DFT results

FeF₃(011̄2) at its fivefold site, 1.33 nm² surface cell / HSE06-D3(BJ)//r²SCAN+rVV10 / vacuum-referenced valence-band maximum (VBM) of the slab -10.86 eV / conduction band minimum of the slab relative to vacuum -6.45 eV
hydroxylated m-HfO₂(1̄11) with 2.3 terminal and 2.3 bridging OH per nm², reaction O-BCl2* + H2O → O-BCl(OH)* + HCl (co-reactant's ligand exchange; following O-H* + BCl3 → O-BCl2* + HCl; the grafted B is bonded to two O of the surface), 1.31 nm² supercell / r²SCAN+rVV10 (remark: the reference surface relaxed to a lower form) / vacuum-referenced highest occupied level of the unreacted slab -7.31 eV / E_LUMO − E_vac of the slab before reaction -2.46 eV
Si(100)-2×1 with the dangling bond of every dimer atom saturated by one H, etch step (*Si)2SiBr2 + Br2(g) → (*Si)SiBr3 + *SiBr (Br2 breaking the Si-Si back bond; once the site has reacted with 1 HBr), 1.18 nm² surface cell / r²SCAN+rVV10 (remark: its k-points omit Γ, so the gap may be too wide) / vacuum-aligned HOMO level of the starting slab -5.41 eV / vacuum-aligned LUMO level of the starting slab -3.68 eV / top of the slab's occupied states relative to vacuum at the end of the step, with any evolved gas removed -5.68 eV / vacuum-referenced energy of the slab's lowest unoccupied state after reaction and desorption of any volatile product -3.94 eV
Ge(111), with one H on each top Ge atom, etch step (*Ge)3GeH + CF3(g) → (*Ge)3Ge• + CHF3(g) (CF3• taking H), 1.25 nm² cell / r²SCAN+rVV10 (remark: its k-points omit Γ, so the gap may be too wide) / vacuum-aligned HOMO level of the starting slab -4.69 eV / vacuum-aligned LUMO level of the starting slab -3.20 eV / top of the slab's occupied states relative to vacuum at the end of the step, with any evolved gas removed -4.70 eV / vacuum-referenced energy of the slab's lowest unoccupied state after reaction and desorption of any volatile product -4.14 eV
adsorbate-free In₀.₅Ga₀.₅As(110), etch step CH3Cl(g) → CH3 (on 1 As) + Cl (on 1 In) (CH3Cl breaking its C-Cl bond), 1.46 nm² surface cell / r²SCAN+rVV10 (remark: its k-points omit Γ, so the gap may be too wide; the alloy is an ordered stand-in) / vacuum-aligned HOMO level of the starting slab -5.39 eV / vacuum-aligned LUMO level of the starting slab -3.75 eV
β-Si₃N₄(0001) (NH₂: 6.0 nm⁻², NH: 6.0 nm⁻²), etch step (*N)2(*NH)SiCl + HCl(g) → (*N)(*NH)SiCl2 + *NH (HCl breaking the Si-N back bond (to *N)), 1.50 nm² surface cell / r²SCAN+rVV10 / vacuum-aligned HOMO level of the starting slab -4.51 eV / vacuum-aligned LUMO level of the starting slab -0.60 eV / change in surface-normal dipole per cell with products adsorbed vs. the pre-reaction surface (outward positive) -0.32 e Å
Si0.5Ge0.5(100)-(2×1), with one Cl on each dimer atom, etch step (*Ge)(*Si)GeCl2 + H(g) → (*Ge)GeHCl2 + *Si• (H• breaking the Ge-Si back bond, from the Ge side; once the site has reacted with 1 Cl2), at a site with one Ge that starts bonded to Cl at 2.18, Cl at 2.27, Si at 2.44 and Ge at 2.52 Å, whose 2.44 Å bond breaks, 1.22 nm² cell / r²SCAN+rVV10 (remark: includes the strain of a crowded layer; its k-points omit Γ, so the gap may be too wide; one random arrangement of the alloy) / vacuum-aligned HOMO level of the starting slab -6.28 eV / vacuum-aligned LUMO level of the starting slab -4.85 eV
hydroxylated hexagonal La2O3(0001), with 10.0 OH per nm², etch step *La + *OH + HCl(g) → *La-Cl + H2O(g) (HCl turning OH into H2O), 1.20 nm² surface cell / r²SCAN+rVV10 (remark: the surface has many forms, and lower ones may exist; the surface is metastable, as it has a lower form) / vacuum-aligned HOMO level of the starting slab -4.61 eV / vacuum-aligned LUMO level of the starting slab -0.85 eV / top of the slab's occupied states relative to vacuum at the end of the step, with any evolved gas removed -4.85 eV / vacuum-referenced energy of the slab's lowest unoccupied state after reaction and desorption of any volatile product -0.92 eV
hydroxylated α-Al₂O₃(0001) (15.3 bridging OH nm⁻²), reaction O-H* + Al(OMe)3 → O-Al(OMe)2* + MeOH (first ligand exchange), 1.37 nm² supercell / r²SCAN+rVV10 / vacuum-referenced highest occupied level of the unreacted slab -5.57 eV / E_LUMO − E_vac of the slab before reaction -0.59 eV / outward dipole moment of the cell at the transition state relative to the unreacted surface -0.24 e Å
fluorinated monoclinic ZrO2(-111), with 18.0 F per nm², etch step HBr(g) → Br (on 1 Zr) + H (on 1 O), with the surface's Zr-F and Zr-F formed, and O-Zr and Zr-F parted (HBr splitting its H-Br bond, starting over Zr and O), 1.33 nm² cell / r²SCAN+rVV10 (remark: the surface is metastable, as it has a lower form) / vacuum-aligned HOMO level of the starting slab -9.62 eV / vacuum-aligned LUMO level of the starting slab -4.91 eV / change in surface-normal dipole per cell with products adsorbed vs. the pre-reaction surface (outward positive) 0.04 e Å
α-cristobalite SiO2(101) with 4.9 Cl per nm², etch step (*O)3SiCl + Cl2(g) → (*O)2SiCl2 + *OCl (Cl2 breaking the Si-O back bond), 1.63 nm² cell / r²SCAN+rVV10 / vacuum-aligned HOMO level of the starting slab -8.57 eV / vacuum-aligned LUMO level of the starting slab -1.77 eV / outward dipole moment of the cell at the TS relative to the unreacted surface -0.06 e Å
monolayer MoS2, with one top S in 16 missing, etch step CH3F(g) → CH3 (near the surface, with no covalent bond to it) + F (on 2 Mo) (CH3F breaking its C-F bond), 1.40 nm² cell / r²SCAN+rVV10 (remark: its k-points omit Γ, so the gap may be too wide) / vacuum-aligned HOMO level of the starting slab -6.07 eV / vacuum-aligned LUMO level of the starting slab -4.85 eV
4H-SiC(000-1), with one H on each top C atom, etch step (*Si)3CH + F2(g) → (*Si)2CHF + *SiF (F2 breaking the C-Si back bond), 0.98 nm² cell / r²SCAN+rVV10 (remark: on the hexagonally stacked one of this polytype's two terraces) / vacuum-aligned HOMO level of the starting slab -4.08 eV / vacuum-aligned LUMO level of the starting slab -1.15 eV / top of the slab's occupied states relative to vacuum at the end of the step, with any evolved gas removed -4.83 eV / vacuum-referenced energy of the slab's lowest unoccupied state after reaction and desorption of any volatile product -1.96 eV
bare AlN(112̄0), neutral As atom on N's site, 1.07 nm² supercell / r²SCAN+rVV10 (remark: its k-points omit Γ, so the gap may be too wide) / highest occupied level of the slab (with As in the third atomic layer, relative to vacuum) -5.40 eV / lowest unoccupied level of the slab (with As in the third atomic layer, relative to vacuum) -2.15 eV / highest occupied level of the slab (with As in the fourth atomic layer, relative to vacuum) -5.38 eV / lowest unoccupied level of the slab (with As in the fourth atomic layer, relative to vacuum) -2.06 eV